Within PET-OMat-S (machine-learned potential), InGa2Sb3 (P3m1) is found to have a modulus of rigidity (Hill average) of 21.85 GPa, an E_VRH of 55.34 GPa, a second-order elastic constant C11 of 70.99 GPa, a second-order elastic constant C12 of 25.01 GPa, a second-order elastic constant C13 of 20.69 GPa and a second-order elastic constant C33 of 80.64 GPa.
Ga₅AlSb₆ (C222) was studied in MACE-MPA-0+D3(BJ) (machine-learned potential), where its modulus of rigidity (Hill average) equals 25.81 GPa, its E_VRH equals 67.05 GPa, its ν_VRH equals 0.299, its empirically predicted hardness H_V equals 3.897 GPa, its longitudinal wave velocity of the polycrystalline aggregate equals 4.110 km s⁻¹ and its v_t (polycrystal) equals 2.201 km s⁻¹.